Calculated properties

Formula & Space group & Case & Method & Remark & Result \\
\hline
Cu2CdSnS2Se2 & Amm2 & - & DFT (r2SCAN) & - & formation energy -0.49 eV/atom \\
Mo2CrRuN4 & P-3m1 & - & MACE-MPA-0 (machine-learned potential) & doubtful: the cell is unstable against strain in DFT & G$_{H}$ 143.5 GPa; Young's modulus E in the Hill approximation 376.6 GPa; second-order elastic constant C$_{11}$ 513.8 GPa; second-order elastic constant C$_{12}$ 232.2 GPa; second-order elastic constant C$_{13}$ 216.3 GPa; second-order elastic constant C$_{33}$ 663.0 GPa \\
C$_{12}$H$_{4}$N$_{2}$Te$_{2}$ & No. 2 & - & vdW-DF-cx & doubtful & direction-averaged hole mass m$_{h}$ (harmonic mean) 3.303 m0 \\
MnAu14Sn & P4/mmm & - & DFT (r2SCAN) & - & magnetic moment 0.29 μ_B/atom \\
α-krypton difluoride & - & 2 GPa & HSE06+D3 & doubtful & direction-averaged hole mass m$_{h}$ (harmonic mean) 2.660 m0 \\
ordered HgS$_{0.5}$Te$_{0.5}$ & No. 160 & - & DFT-PBEsol & - & atomic volume 29.9 Å^3/atom \\
CuHfF6 & R-3m & on the lattice of MnHfF6 & DFT (r2SCAN) & - & mean density of states in a window of roughly ±0.2 eV centred on E$_{F}$ 0.932 states/eV per atom \\
ZrPtS$_{3}$Se & No. 6 & - & MN12-SX & - & calculated band gap E$_{g}$ 1.54 eV \\
carbon dioxide & No. 136 & 1.5 GPa & HSE06+D3 & - & electron effective mass 0.71 m0 \\
CdPb4Se3Te2 & Cm & - & r2SCAN+rVV10 & - & calculated smallest valence-to-conduction band gap at the same k-point 1.078 eV \\
CsCu$_{2}$P & No. 141 & - & DFT (r2SCAN) & - & atomic volume 30.0 Å^3/atom \\
CrFe5Al2 & I4/mmm & - & DFT (r2SCAN) & doubtful: it relaxed to a cell whose proportions differ from the given one's by over 8% & longitudinal wave velocity of the polycrystalline aggregate 6.054 km s⁻¹; transverse sound velocity v$_{t}$ of the polycrystalline aggregate 3.149 km s⁻¹; θ$_{D}$^el 454.9 K \\
NaMnO2 & P-1 & on the lattice of AgMnO2 & PBEsol+SOC & - & magnetic moment 0.00 μ_B/atom \\
silver indium selenide & No. 156 & - & DFT (r2SCAN) & doubtful: the average over energy may be far from the value at the Fermi level itself, and can even change the other way & mean density of states in a window of roughly ±0.2 eV centred on E$_{F}$ 0.165 states/eV per atom \\
Mo$_{3}$Re$_{5}$ & No. 123 & - & hybrid DFT (HSE06) & - & mean density of states in a window of roughly ±0.2 eV centred on E$_{F}$ 0.682 states/eV per atom \\
Pt$_{2}$TaS$_{6}$ & No. 12 & - & rVV10 & - & cell length a 11.56 Å; unit cell dimension b 3.569 Å; lattice constant c 9.976 Å; ρ 6.820 g/cc; ⟨d$_{NN}$⟩ 2.442 Å; β angle of the conventional unit cell 115.4 deg \\
AlBNAs & No. 156 & - & revTPSS & - & mean density of states in a window of roughly ±0.4 eV centred on E$_{F}$ 0.132 states/eV per atom \\
W3ReMn8 & P3m1 & - & OFR2 & - & reflectance at 589 nm 66.28 %; real part of the complex refractive index at 589 nm 2.975; optical extinction coefficient at a wavelength of 589 nm 4.415; real part of the complex refractive index at 193 nm 1.005; optical extinction coefficient at a wavelength of 193 nm 2.729 \\
Co$_{2}$Pt$_{3}$Pd$_{2}$ & No. 12 & FM state & optB88-vdW & - & calculated band gap E$_{g}$ 0.00 eV \\
MoRuCo & P63/mmc & on the lattice of TaRuCo & DFT (r2SCAN) & - & magnetic moment 0.00 μ_B/atom \\
Al$_{5}$SiS$_{4}$ & No. 87 & - & DFT (r2SCAN) & - & mean density of states in a window of roughly ±0.2 eV centred on E$_{F}$ 0.235 states/eV per atom \\
germanium diselenide & No. 60 & - & WC & - & mean density of states in a window of roughly ±0.4 eV centred on E$_{F}$ 0.169 states/eV per atom \\
Ge4Si5C3 & P3m1 & +0.8% biaxial strain in the (0001) plane & MACE-MPA-0 (machine-learned potential) & - & ΔE vs. the undeformed cell 0.860 meV per atom; half-trace of the in-plane stress tensor (compression negative) 1.089 GPa \\
Rb$_{2}$ZrI$_{3}$Br$_{3}$ & No. 166 & 2 GPa & DFT (r2SCAN) & - & calculated band gap E$_{g}$ 1.99 eV \\
sodium thioarsenate & No. 121 & - & GW (G₀W₀@PBEsol) & - & calculated smallest valence-to-conduction band gap at the same k-point 4.450 eV \\
Ga3Al2N4P & R3m & at 9 GPa & LAK & - & mean density of states in a window of roughly ±0.2 eV centred on E$_{F}$ 0.062 states/eV per atom \\
ordered Ga$_{1.5}$Al$_{0.5}$NSb & No. 6 & - & DFT-PBEsol & - & mean density of states in a window of roughly ±0.2 eV centred on E$_{F}$ 0.174 states/eV per atom \\
AuGeSb & No. 216 & - & PET-OMat-S (machine-learned potential) & - & K$_{0}$ 84 GPa \\
FeI3 & C2/m & - & PBEsol+SOC & - & largest on-site spin moment 3.430 Bohr magnetons; largest orbital moment magnitude on any atom 0.164 Bohr magnetons \\
WRu6Al5 & Cmmm & - & PET-OMat-S (machine-learned potential) & - & minimum optical phonon frequency ω$_{min}$ at the Γ point (imaginary modes negative) 105.8 1/cm \\
TiAg$_{2}$Al & No. 123 & - & DFT (r2SCAN) & - & atomic volume 16.6 Å^3/atom \\
CuAuBiSn$_{2}$ & No. 156 & - & PET-OMat-S (machine-learned potential) & - & atomic volume 24.5 Å^3/atom \\